Q: What does DFT (PBEsol) give for Rb2BiSbO4 in #5?
A: The hole effective mass mh* harmonically averaged over directions is 2.077 m₀, the shear modulus (VRH average) is 13.69 GPa, the Hill-averaged Young's modulus is 34.86 GPa, the highest zone-center phonon frequency of the computed cell is 585.0 cm^-1, the E_mix (ref. RbSbO2 and RbBiO2, both C2/c) is 0.202 meV/atom and the isotropic Poisson ratio (VRH) is 0.274.

Task: estimate the DFT (r2SCAN) result for calcium gallium aluminum selenide (CaGaAlSe4) in #63 (remark: doubtful).
Answer: hole effective mass mh* harmonically averaged over directions 1.202 m₀

Q: What does DFT (PBEsol) give for gallium aluminum nitride (Ga2Al3N5) in #44?
A: The hole effective mass mh* harmonically averaged over directions is 0.887 m₀, the shear modulus (VRH average) is 112.8 GPa, the Hill-averaged Young's modulus is 284.2 GPa, the isotropic Poisson ratio (VRH) is 0.259 and the empirical Vickers hardness estimate is 17.04 GPa.

Q: What does DFT (PBEsol) give for potassium lithium yttrium iodide (K2LiYI6) in #146?
A: The hole effective mass mh* harmonically averaged over directions is 0.698 m₀, the shear modulus (VRH average) is 5.28 GPa, the Hill-averaged Young's modulus is 14.18 GPa, the C11 is 24.83 GPa and the C12 is 14.70 GPa.

Task: estimate the TASK result for beryllium magnesium selenide (BeMg3Se4) in #121.
Answer: hole effective mass mh* harmonically averaged over directions 0.624 m₀

Q: What does DFT (PBEsol) give for ScKF4 in P4/mmm (remark: doubtful)?
A: The hole effective mass mh* harmonically averaged over directions is 2.192 m₀.

Task: estimate the AK13 result for MgGa2S2Te2 in C2 (remark: doubtful).
Answer: hole effective mass mh* harmonically averaged over directions 0.520 m₀

Q: What does r2SCAN+rVV10 give for Sb2Se2ICl in C2/m?
A: The hole effective mass mh* harmonically averaged over directions is 0.719 m₀.

Q: What does DFT (LDA) give for Zn5Se4Te in #160?
A: The hole effective mass mh* harmonically averaged over directions is 0.237 m₀.

Task: estimate the PBEsol+D3(BJ) result for CaGa2Se2Te2 in #5.
Answer: hole effective mass mh* harmonically averaged over directions 1.058 m₀

Task: estimate the DFT (PBEsol) result for Ga3Al3P4As2 in #25.
Answer: hole effective mass mh* harmonically averaged over directions 0.242 m₀, shear modulus (VRH average) 46.41 GPa, Hill-averaged Young's modulus 116.8 GPa, isotropic Poisson ratio (VRH) 0.259 and empirical Vickers hardness estimate 7.009 GPa

Q: What does DFT (LDA) give for Sr2MgP2 in Cmc21?
A: The hole effective mass mh* harmonically averaged over directions is 0.512 m₀.

Task: estimate the DFT (PBEsol) result for magnesium lithium indium sulfide (Mg2LiInS4) in #121.
Answer: hole effective mass mh* harmonically averaged over directions 0.631 m₀, shear modulus (VRH average) 17.02 GPa, Hill-averaged Young's modulus 45.60 GPa, C11 58.56 GPa and C12 39.78 GPa

Q: What does DFT (r2SCAN) give for Sn2GeSi5 in #111?
A: The hole effective mass mh* harmonically averaged over directions is 0.156 m₀.

Task: estimate the DFT (PBEsol) result for rubidium niobium sulfide (RbNbS2) in #187.
Answer: hole effective mass mh* harmonically averaged over directions 0.408 m₀, shear modulus (VRH average) 47.88 GPa, Hill-averaged Young's modulus 118.7 GPa, C11 140.2 GPa and C12 50.20 GPa

Q: What does DFT (PBEsol) give for NaNCO in #160 (5 GPa)?
A: The hole effective mass mh* harmonically averaged over directions is 2.029 m₀.

Task: estimate the r2SCAN+rVV10 result for W2Te3Se in Cm (remark: doubtful).
Answer: hole effective mass mh* harmonically averaged over directions 1.167 m₀

Q: What does DFT (PBEsol) give for Cd3MgSe2Te2 in P3m1?
A: The hole effective mass mh* harmonically averaged over directions is 0.239 m₀, the shear modulus (VRH average) is 13.15 GPa, the Hill-averaged Young's modulus is 35.89 GPa, the C11 is 62.91 GPa and the C12 is 36.74 GPa.

Q: What does DFT (PBEsol) give for MnSnF6 in Fm-3m (remark: not the ground state; doubtful)?
A: The hole effective mass mh* harmonically averaged over directions is 1.879 m₀.

Task: estimate the rev-vdW-DF2 result for cesium gallium bromide (Cs4GaBr5) in #79 (remark: doubtful).
Answer: hole effective mass mh* harmonically averaged over directions 3.203 m₀

Task: estimate the DFT (PBEsol) result for lithium barium antimonide (LiBaSb) in #187.
Answer: hole effective mass mh* harmonically averaged over directions 0.146 m₀, shear modulus (VRH average) 21.84 GPa, Hill-averaged Young's modulus 53.38 GPa, C11 68.60 GPa and C12 18.53 GPa

Task: estimate the r2SCAN+D3(BJ)-ATM result for Cs2CdSeS in Ima2.
Answer: hole effective mass mh* harmonically averaged over directions 1.776 m₀ and E_mix (ref. Cs2CdS2 and Cs2CdSe2, both Ibam) 3.204 meV/atom

Task: estimate the DFT (PBEsol) result for rubidium indium bromide (RbInBr6) in #1 (remark: doubtful).
Answer: hole effective mass mh* harmonically averaged over directions 2.557 m₀

Task: estimate the DFT (PBEsol) result for Ba3CaSbTe2Cl in #71.
Answer: hole effective mass mh* harmonically averaged over directions 0.311 m₀, shear modulus (VRH average) 17.38 GPa, Hill-averaged Young's modulus 44.02 GPa, highest zone-center phonon frequency of the computed cell 168.1 cm^-1, isotropic Poisson ratio (VRH) 0.266 and isotropic aggregate VP 3.397 km s⁻¹

Task: estimate the optB88-vdW result for lead zinc sulfide (PbZn3S4) in #215.
Answer: hole effective mass mh* harmonically averaged over directions 0.875 m₀

Task: estimate the DFT (r2SCAN) result for cadmium mercury beryllium telluride (CdHg2BeTe4) in #82.
Answer: hole effective mass mh* harmonically averaged over directions 0.161 m₀

Task: estimate the DFT (PBEsol) result for potassium sodium indium iodide (K2NaInI4) in #10.
Answer: hole effective mass mh* harmonically averaged over directions 1.129 m₀, shear modulus (VRH average) 6.56 GPa, Hill-averaged Young's modulus 17.11 GPa, isotropic Poisson ratio (VRH) 0.305 and isotropic aggregate VP 2.492 km s⁻¹

Q: What does r2SCAN+rVV10 give for cesium rubidium telluride (CsRbTe) in #216 (remark: doubtful)?
A: The hole effective mass mh* harmonically averaged over directions is 2.114 m₀.

Q: What does DFT (r2SCAN) give for SnPb2SSeTe in Amm2?
A: The hole effective mass mh* harmonically averaged over directions is 0.330 m₀.

Task: estimate the DFT (r2SCAN) result for lithium strontium antimonide (LiSrSb) in #129.
Answer: hole effective mass mh* harmonically averaged over directions 0.304 m₀

Q: What does DFT (LDA) give for rubidium bismuth selenide (Rb3BiSe4) in #217 (remark: doubtful)?
A: The hole effective mass mh* harmonically averaged over directions is 1.544 m₀.

Q: What does DFT (PBEsol) give for AuSiAs in #160?
A: The hole effective mass mh* harmonically averaged over directions is 0.248 m₀, the shear modulus (VRH average) is 31.25 GPa, the Hill-averaged Young's modulus is 81.83 GPa, the C11 is 102.9 GPa and the C12 is 23.84 GPa.